First-principles data

Zn2VN3 (No. 36) / Boltzmann equation in r²SCAN / share of the lattice thermal conductivity that is tunnelling between modes at 300 K by the Boltzmann equation in r2SCAN: 0.67 % / ratio of the best direction's lattice thermal conductivity to the worst's at 300 K by the Boltzmann equation in r2SCAN: 1.06 / lattice thermal conductivity in its worst direction at 300 K by the Boltzmann equation in r2SCAN: 26.92 W/(m K) / mean width of the phonons, as a share of their frequency, at 300 K by the Boltzmann equation in r2SCAN: 1.28 % / mean lattice thermal conductivity in r2SCAN at 300 K: 27.6 W/(m K)
Mg2ZnO3 (No. 71), temperature: 300, bands: hse06, carriers: electrons, doping: 19 / r²SCAN's bands fitted to HSE06's (without spin-orbit coupling) / band gap of the bands used, in HSE06: 4.77 eV
CaCu2O4 (No. 88) / r²SCAN+U / shear modulus: 59 GPa / Young's modulus: 153 GPa
Nb8Fe (I4/mmm) / r2SCAN meta-GGA (remark: the magnetic order is undecided) / largest atomic moment: 2.14 μB / magnetisation: 0.03 T / size of the spin polarisation at Fermi level: 8 % / lead of parallel spins over the best other order: 1 meV per magnetic atom